DFT-r2SCAN predicts that CaLaAu4 (I-4m2, no. 119) has a spectral width of the hyperbolic regime of 0.00 eV and an average interband ε₂ between 800 and 2500 nm of 38.

DFT-r2SCAN predicts that RuTa3S6 (P6322) has a ΔE_f of -1.1 eV/atom.

r2SCAN+U gives Ag2PuF6 (Immm, no. 71) a site-resolved magnetic moment (Pu) of 3.57 μB.

DFT-r2SCAN gives Y2Ni5Zn5 (Pmmm, no. 47) a ⟨V_Bader⟩(Y) of 15.4 Å^3, a ⟨V_Bader⟩(Ni) of 15.1 Å^3 and a ⟨V_Bader⟩(Zn) of 14.0 Å^3.